formula & space group & functional & remark & highest phonon wavenumber at q = 0 (without LO–TO splitting) [1/cm] \\
\hline
RbMg4P2As & P4/mmm & r²SCAN & without LO-TO splitting & 356 \\